HSE06-D3(BJ)//r2SCAN+rVV10 predicts that the reaction Cl* + H* → HCl(g) (recombinative desorption) at neighbouring atoms of two dimers in one row (Si-Cl and Si-H) on otherwise H-covered Si(001)-2×1, calculated in a cell of four dimers (1.18 nm² cell) (remark: r2SCAN+rVV10 missed its lab check on barriers; a lower path may exist; the saddle may be that of another motion) has an energy barrier of 3.07 eV, a reverse barrier from the adsorbed products of 0.01 eV and an energetic span of the reaction path, desorption included (largest rise from any state to a later one) of 3.15 eV.
r2SCAN+rVV10 gives the reaction Mo(PhEt)2 → Mo(PhEt)* + PhEt (Mo(PhEt)2 = bis(ethylbenzene)molybdenum) on a-SiO2 with an OH site density of 4.1 sites/nm² (1.45 nm² cell) (remark: this method missed its lab check on barriers; a lower path may exist; from a constrained structure, not a true saddle; one patch of a glass that a learned potential made; the slab has a lower form) an activation energy from the adsorbed state of 2.35 eV and an apparent barrier (transition state vs. separated reactants) of 1.10 eV.